Simulation summary

clean (100)-oriented TiN surface, reaction [C5H7O2]* + Ru(C6H6)(chd) → [C5H7O2]Ru(C6H6)* + chd (Ru(C6H6)(chd) = (benzene)(1,3-cyclohexadiene)ruthenium) at a full inhibitor layer of acetylacetone (enol) (bound by Hacac → C5H7O2* + ½ H2; 3.4 per nm²), less one molecule per cell,, 1.78 nm² of surface per supercell
functional: rev-vdW-DF2//r2SCAN+rVV10
remark: not checked against measurements; a higher saddle may lie on the way; from a constrained structure, not a true saddle; its electronic state is in doubt
ΔE‡ (from the adsorbed state): 3.22 eV

TiSi2 (space group Fddd), C54 structure, axes b < a < c, in biaxial tension in (001), equal strains in the plane, free along its normal
functional: r²SCAN
length of the most stretched Si–Si bond at 22% biaxial strain: 3.555 Å

amorphous InGaZnO4 of low density (5.53 g/cm³), O atom (bonded to 2 In and 1 Zn; 3.07 Å from the defect) at an O vacancy (charge 0; the missing O was bonded to 3 In and 1 Ga; nearest metals In at 1.7 Å, Ga at 1.8 Å, In at 2.4 Å, In at 2.6 Å and Zn at 3.3 Å)
functional: r²SCAN
remark: not checked against measurements; a learned potential made the glass; with the core hole its sign may differ
O 1s binding energy shift without final-state effects, relative to the O average in the defect-free film: -0.37 eV
initial-state O 1s core-level shift (CLS) from the same atom's binding energy in the pristine structure: -0.10 eV

Si(110)/SiO₂ interface, Si dangling bond (backed by three Si, a centre of the Pb family) near the interface, in the silicon, 0.9 Å away from interface 2
functional: HISS
remark: one site in one model; the same calculation in HSE06 failed its lab check
(+1/0) charge transition level above the Si VBM: 0.24 eV

gas-phase protolysis MoOCl4 + (CH3)2NNH2 → MoO(CH3N(CH3)NH)Cl3 + HCl
functional: ωB97M-V//ωB97X-D3(BJ)
remark: this method missed its lab check on activation energies
ΔH‡ (298 K, singlet path, vs. separated reactants): -56.8 kJ/mol

Au_n (n = 6) on O-precovered Ru(0001) (¼ ML O in hcp hollows, 2×2 periodicity), energetically preferred flat adsorption geometry
functional: r2SCAN+rVV10
remark: the slab's magnetism may be an artefact
min. d(Au–Au), intracluster: 2.66 Å
shortest distance to a surface Ru atom: 2.71 Å
Σq_Bader over the cluster atoms: -0.78 e
net Hirshfeld spin moment of the cluster: 0.0 Bohr magnetons
cluster–support adhesion energy, E_adh (gas-phase cluster fixed in the adsorbed geometry as reference, positive for binding): 10.49 eV

copper (space group No. 225), relaxed (111)[11-2] shear, constant hydrostatic P = 4 GPa, stress and strain measured from the pressurized state
functional: r²SCAN
strain enthalpy at 15.8% shear strain: 20.6 meV/atom
strain enthalpy at 17.5% shear strain: 23.6 meV/atom

aqueous [Hg(C6H5N3)(OH)(H2O)]⁺, T-shaped, singlet, ligand bound by 1 ring N, protonated at ring N; ligand, in any protonation state: benzotriazole
functional: B3LYP-D4/C-PCM with 12 explicit outer waters
⟨r(Hg–N_ring)⟩: 2.086 Å
mean mercury–oxygen distance for coordinated OH⁻: 2.015 Å
mean Hg–O(water) bond distance: 2.745 Å
number of solute–H···OH₂ hydrogen bonds to the outer waters: 4
number of hydrogen bonds donated to the solute by outer-shell water molecules: 2

amorphous Ga-Zn oxide (Ga:Zn = 5:1), H atom (neighbours Ga at 1.65 Å (which has 3 O), Ga at 1.97 Å (4 O); nearest O at 2.53 and 2.53 Å) at an O vacancy holding one H (charge 0; as H on metal; the missing O was bonded to 2 Ga and 1 Zn; nearest metals Ga at 1.8 Å, Zn at 2.0 Å, Ga at 2.2 Å, Ga at 2.6 Å and Ga at 2.8 Å)
functional: r²SCAN
remark: not checked against measurements; a learned potential made the glass; this form is never the stable one in HSE06
¹H isotropic hyperfine coupling constant: 125 MHz
¹H HFCC (smallest-magnitude principal component): 120 MHz
¹H HFCC (intermediate-magnitude principal component): 123 MHz
principal value of A(¹H) with the largest magnitude: 132 MHz

β-silicon nitride (space group No. 176), Si-vacancy pair (Si(N)–V(N)), charge -1, spin 1/2, on the N site with 3 Si at a mean 1.74 Å and the N site with 3 Si at a mean 1.74 Å, about C1 symmetry, nucleus: Si with 2 N at 1.77 Å and 2 Si at 2.17 to 2.48 Å, 3.1 Å from the atom with the most spin
functional: DD-PBE0 on HSE06 geometries
remark: this charge is never the stable one; the isotropic part lacks core polarization
²⁹Si isotropic hyperfine coupling constant: -158 MHz
²⁹Si dipolar hyperfine coupling T (A∥ = a_iso + 2T): -4.92 MHz

aqueous cleavage of the Ge-H bond of GeH(GeH3)2-H (a cluster model of germanium) by water (helped by NH3), reactants plus 3 explicit H2O, etchant conc. 1 M, direct non-adduct route
functional: ωB97M-V/C-PCM//B3LYP-D4
remark: this method missed its lab check; the change with temperature is unreliable; ωB97M-V's barriers for Ge and SiGe are far above those from measured etch rates
log10 of the reaction rate per bond in 1/s from the Eyring equation at 80 °C with 1 M etchant: -10.9

reaction in water with reactants Si(CH₃)₃(OSiH₃) and H₃PO₄ and products Si(CH₃)₃(OP(O)(OH)₂) and SiH₃(OH), undissociated species, c = 1 mol/L, pure H2O as implicit solvent only
functional: ωB97M-V/C-PCM//B3LYP-D4
remark: checked against only a few measurements
Gibbs free energy of reaction at 25 °C: 0.9 kJ/mol

low-cristobalite SiO₂(101) carrying 4.9 single silanol (≡Si–OH) sites per nm², etch step (*O)3Ti(OH) + HF(g) + H2O(g) → (*O)3TiF + H2O(g) + H2O(g) (HF replacing OH, with H2O as the proton's relay; Ti in place of the reacting Si atom), simulation box with 1.63 nm² in-plane area
functional: HSE06-D3(BJ)//r2SCAN+rVV10 with a CCSD(T) cluster correction
remark: r2SCAN+rVV10 missed its lab check on barriers; a barrierless path may exist; a higher saddle may lie on the way; the saddle covers only a later part of the step
barrier height above the first point on the reaction path: 0.12 eV
energy of the transition state with respect to the infinitely separated reactants: -1.49 eV
ΔE_overall (maximum of later-state minus earlier-state energy, incl. desorption): 1.30 eV

CH₃C(CH)O/Rh(111) adsorption system
functional: rev-vdW-DF2
remark: this method missed its lab check
formation energy (gas-phase references: CH₄, H₂O, H₂): 2.42 eV

tantalum(V) nitride (space group No. 63), B atom occupying a N lattice site, 4c site, 4 tantalum neighbours, average distance 2.14 Å, chemical potentials fixed at the pure-element values
functional: HSE06
remark: not checked against measurements
formation energy E_f of the defect with charge +5 for a Fermi level at the top of the valence band: -5.86 eV
formation energy E_f of the defect with charge +2 for a Fermi level at the top of the valence band: -0.57 eV
formation energy E_f of the defect with charge -2 for a Fermi level at the top of the valence band: 8.07 eV

2H-MoTe2 (P63/mmc) with Ta on 3.12% of the Mo sites (4.1×10²⁰ cm⁻³), bulk layered crystal, periodic array of neutral dopants, at the undoped r2SCAN+rVV10 lattice, no spin-orbit coupling
functional: TASK on r2SCAN+rVV10 geometries
remark: not checked against measurements; the sampled k-points may miss some valleys
valence band maximum relative to the Fermi level: 0.079 eV
conduction band minimum relative to the Fermi level: 1.140 eV